At the HSE06+D3(BJ) level, neutral interstitial sulfur (S_i) in triclinic Sn4GeSSe9 (space group P1) (supercell of 30 atoms) (remark: doubtful) shows a total magnetization of the cell of 0.497 Bohr magnetons and a maximum local spin moment of 0.081 Bohr magnetons.
At the r2SCAN+rVV10 level, neutral antisite zinc on the sodium sublattice (Zn_Na) in post-perovskite sodium zinc fluoride (supercell of 30 atoms) shows a total magnetization of the cell of 0.926 Bohr magnetons and a maximum local spin moment of 0.350 Bohr magnetons.
At the HSEsol level, neutral hydrogen in an interstitial position (H_i) in orthorhombic Ga2Al2PAs3 (space group Pmm2) (supercell of 32 atoms) (remark: doubtful) shows a total magnetization of the cell of 0.500 Bohr magnetons and a maximum local spin moment of 0.048 Bohr magnetons.
At the PBEsol level, bismuth at the manganese position (Bi_Mn) in trigonal Ca2MnO3 (space group P-3m1) (substituted fraction x = 1/4) (remark: doubtful) shows a total magnetization of the cell of 14 Bohr magnetons.
At the HISS level, Mn substituting for Ru in RuPd7 (space group Fm-3m) (1 in 4) (remark: doubtful) shows a total magnetization of the cell of 15.34 Bohr magnetons.
At the r2SCAN+D3(BJ) level, a neutral nitrogen monovacancy (v_N) (site 1 of 3) in triclinic VS2N3Br2 (space group P-1) (supercell of 32 atoms) shows a total magnetization of the cell of 1 Bohr magnetons and a maximum local spin moment of 0.756 Bohr magnetons.
According to LDA, neutral interstitial calcium (Ca_i) in cubic Ca6ZrSe8 (space group Fm-3m) (supercell of 30 atoms) (remark: doubtful) has a total magnetization of the cell of 0.000 Bohr magnetons.
At the SCAN+rVV10 level, tin at the phosphorus position (Sn_P) in tetragonal PH4I (space group P4/nmm) (substituted fraction x = 1/8) shows a total magnetization of the cell of 0.999 Bohr magnetons and a maximum local spin moment of 0.080 Bohr magnetons.
According to r²SCAN, a neutral Rb interstitial in Rb3RhF6 (space group P-1) (30-atom cell) has a total magnetization of the cell of 1 Bohr magnetons and a maximum local spin moment of 0.751 Bohr magnetons.
At the r²SCAN level, neutral antisite bismuth on the tellurium sublattice (Bi_Te) (3-fold site) in a sheet of Bi2Sb2Se3Te3 (supercell of 20 atoms) shows a total magnetization of the cell of 1 Bohr magnetons and a maximum local spin moment of 0.229 Bohr magnetons.
At the r2SCAN+D3(BJ) level, a neutral yttrium monovacancy (V_Y) in tetragonal LiYS2 (space group I41/amd) (supercell of 32 atoms) (remark: doubtful: the moment doesn't fit the electron count, so bands are partly filled on this k-mesh) shows a total magnetization of the cell of 2.63 Bohr magnetons and a maximum local spin moment of 0.508 Bohr magnetons.
According to LDA, ruthenium at the germanium position (Ru_Ge) in magnesium metagermanate ilmenite (Ru doping level: 25%) has a total magnetization of the cell of 2 Bohr magnetons and a maximum local spin moment of 1.077 Bohr magnetons.
At the LDA level, a neutral Cd vacancy (site 1 of 2) in YCd2BiO6 (space group R3) (40-atom cell) shows a total magnetization of the cell of 1.997 Bohr magnetons and a maximum local spin moment of 0.188 Bohr magnetons.
At the TASK level, cadmium at the sodium position (Cd_Na) (site 2 of 2) in rhombohedral Na2LiScCl6 (space group R3) (substituted fraction x = 1/6) shows a total magnetization of the cell of 1 Bohr magnetons and a maximum local spin moment of 0.413 Bohr magnetons.
At the r2SCAN+D3(BJ)-ATM level, a neutral zinc monovacancy (V_Zn) (site 3 of 3) in monoclinic CdZn6S7 (space group C2) (supercell of 28 atoms) (remark: doubtful: the moment doesn't fit the electron count, so bands are partly filled on this k-mesh) shows a total magnetization of the cell of 1.355 Bohr magnetons and a maximum local spin moment of 0.204 Bohr magnetons.
According to r²SCAN, neutral antisite sodium on the indium sublattice (Na_In) in tetragonal NaCd2InS4 (space group I-42m) (supercell of 32 atoms) has a total magnetization of the cell of 1.926 Bohr magnetons and a maximum local spin moment of 0.276 Bohr magnetons.
At the WC level, oxygen at the fluorine position (O_F) (4-fold site) in tetragonal Rb2KMnF6 (space group I4/m) (substituted fraction x = 1/18) shows a total magnetization of the cell of 11 Bohr magnetons and a maximum local spin moment of 3.618 Bohr magnetons.
At the TASK level, rhenium at the strontium position (Re_Sr) (8-fold site) in orthorhombic strontium hafnate (space group Cmcm) (substituted fraction x = 1/8) shows a total magnetization of the cell of 3 Bohr magnetons and a maximum local spin moment of 2.823 Bohr magnetons.
At the r²SCAN level, sodium at the barium position (Na_Ba) in Ruddlesden-Popper Ba2ZrO4 (space group I4/mmm) (substituted fraction x = 1/10) (remark: doubtful) shows a total magnetization of the cell of 1 Bohr magnetons.
At the PBEsol level, a neutral scandium monovacancy (V_Sc) in monoclinic Y4Sc2O9 (space group C2/m) (supercell of 30 atoms) shows a total magnetization of the cell of 1 Bohr magnetons and a maximum local spin moment of 0.301 Bohr magnetons.
At the r²SCAN level, niobium at the silver position (Nb_Ag) in delafossite silver indium oxide (space group R-3m) (substituted fraction x = 1/7) (remark: doubtful: the moment doesn't fit the electron count, so bands are partly filled on this k-mesh) shows a total magnetization of the cell of 2.572 Bohr magnetons and a maximum local spin moment of 0.994 Bohr magnetons.
According to r²SCAN, gadolinium at the lutetium position (Gd_Lu) in scheelite lutetium orthovanadate (substituted fraction x = 1/4) has a total magnetization of the cell of 7 Bohr magnetons and a maximum local spin moment of 6.751 Bohr magnetons.
At the LAK level, tin at the arsenic position (Sn_As) in rhombohedral Tl3AsS3 (space group R3m) (+1.6% biaxial strain in the (0001) plane, 1/4 doping) (remark: doubtful: it relaxed to a cell whose proportions differ from the given one's by over 8%) shows a total magnetization of the cell of 1 Bohr magnetons and a maximum local spin moment of 0.243 Bohr magnetons.
At the PBEsol level, neutral interstitial yttrium (Y_i) in monoclinic Y2ZrO5 (space group C2/c) (supercell of 32 atoms) shows a total magnetization of the cell of 1 Bohr magnetons and a maximum local spin moment of 0.104 Bohr magnetons.
At the r²SCAN level, a neutral hydrogen monovacancy (V_H) in orthorhombic KH2N (space group P21212) (supercell of 32 atoms) shows a total magnetization of the cell of 1 Bohr magnetons.
According to r2SCAN+D3(BJ), a neutral potassium monovacancy (V_K) (site 1 of 2) in rhombohedral RbK2SbBr6 (space group R3) (supercell of 40 atoms) has a total magnetization of the cell of 1 Bohr magnetons and a maximum local spin moment of 0.051 Bohr magnetons.
According to r²SCAN, Tl substituting for Cd in BeCd4Te5 (space group I-4) (1 in 12) has a total magnetization of the cell of 0.998 Bohr magnetons and a maximum local spin moment of 0.163 Bohr magnetons.
At the HSEsol level, palladium at the copper position (Pd_Cu) in tetragonal Ba3Sc2Cu2O5S2 (space group I4/mmm) (substituted fraction x = 1/4) (remark: doubtful) shows a total magnetization of the cell of 0.000 Bohr magnetons and a maximum local spin moment of 0.000 Bohr magnetons.
According to r2SCAN+D3(BJ)-ATM, phosphorus at the oxygen position (P_O) (next to 2 Ca and 3 In) in orthorhombic calcium indate (space group Cmcm) (substituted fraction x = 1/16) has a total magnetization of the cell of 1 Bohr magnetons and a maximum local spin moment of 0.405 Bohr magnetons.
At the PBEsol level, antimony at the silicon position (Sb_Si) in monoclinic CaAl2SiO6 (space group Cc) (substituted fraction x = 1/4) shows a total magnetization of the cell of 1 Bohr magnetons and a maximum local spin moment of 0.215 Bohr magnetons.
At the SCAN+rVV10 level, neutral hydrogen in an interstitial position (H_i) in orthorhombic BaO8Cl2 (space group Fddd) (supercell of 44 atoms) shows a total magnetization of the cell of 1 Bohr magnetons and a maximum local spin moment of 0.479 Bohr magnetons.
According to TASK, neutral interstitial gold (Au_i) in triclinic RbAuS2O8 (space group P-1) (supercell of 36 atoms) has a total magnetization of the cell of 1 Bohr magnetons and a maximum local spin moment of 0.559 Bohr magnetons.